First-principles data

Al₂AsP in P-4m2, No. 115
functional: PBE0@PBE
calculated max. energy gap near EF: 2.543 eV
calculated highest occupied to lowest unoccupied eigenvalue gap: 2.543 eV

CdMgO₆Sn₂ in R3, No. 146, neutral Oᵢ defect, 40-atom cell, μi = μi(pure element)
functional: MACE-MPA-0 (machine-learned potential)
formation energy: 1.64 eV

(010) γ-caesium lead triiodide surface in Pnma, No. 62, thickness t = 4.9 Å
functional: HSEsol
calculated minimum vertical band gap: 3.815 eV

(100) AlGa surface in Cmmm, No. 65, thickness t = 14.2 Å
functional: DFT-PBEsol
surface energy: 0.81 J m-2

Ge₃Si₇ in P1, No. 1, neutral V(Ge) defect (site 2 of 3), 30 atoms per supercell
functional: DFT-PBE
mean radial shift ⟨Δr⟩ of the defect's first neighbours (negative if inward): -0.341 Å
largest displacement of a host atom: 0.456 Å

2H-tungsten(IV) telluride in P6₃/mmc, No. 194, isolated sheet, 1 layer thick
functional: rev-vdW-DF2
mh* (harmonic average over directions): 0.417 m_e

(010) AuCu₃Sn₄ surface in C2/m, No. 12, thickness t = 4.2 Å
functional: DFT-r2SCAN
work function φ: 4.56 eV

MoTe₄W in Pmmn, No. 59, isolated sheet, 1 layer thick
functional: rev-vdW-DF2
calculated bandgap energy: 1.08 eV

Hf5GaSn3 in P63/mcm, Sc substituting for Hf (8-fold site), 1 in 20
functional: DFT-PBEsol
energy of substitution: -0.15 eV

(0001) In₄Li₅ surface in P-3m1, No. 164, thickness t = 8.8 Å
functional: DFT-PBEsol
avg. NN distance rNN: 2.851 Å
slab thickness between the outermost nuclei: 7.679 Å
closest atom–atom distance: 2.817 Å

Pb₃Se₂Sn₂Te₃ in Imm2, No. 44
functional: DFT-PBEsol
lattice parameter along the a axis: 4.408 Å
length of lattice vector b: 6.272 Å
lattice constant c: 22.10 Å
density: 7.609 g/cm³
avg. NN distance rNN: 3.067 Å
closest atom–atom distance: 2.966 Å

CuO₄Sr₂ in I4/mmm, No. 139, N(O) defect (next to 1 Cu), 1 in every 20 substituted
functional: DFT-PBE
lattice parameter along the a axis: 3.922 Å
lattice constant c: 12.33 Å
mean shortest interatomic distance from the doping site: 1.838 Å
relative variation of the volume per atom: 1.067 %

(11-20) AlInN₂ surface in P3m1, No. 156, thickness t = 8.3 Å
functional: DFT-PBEsol
ionisation energy: 5.36 eV

ilmenite-type zinc metagermanate, In(Ge) defect, 1 in every 8 substituted
functional: DFT-PBE
lattice parameter along the a axis: 5.099 Å
lattice constant c: 14.09 Å
mean dopant–neighbour distance over the 6 closest atoms: 2.159 Å
relative variation of the volume per atom: 2.254 %

N₂OSiTi in Cc, No. 9, neutral Liᵢ defect, 30 atoms per supercell
functional: DFT-PBE
net magnetic moment of the simulation cell (spin only): 1 Bohr magnetons
largest local magnetic moment (spin contribution): 0.294 Bohr magnetons

(010) Al₆Co surface in Immm, No. 71, thickness t = 3.8 Å
functional: PET-OMat-S (machine-learned potential)
surface energy: 1.00 J m-2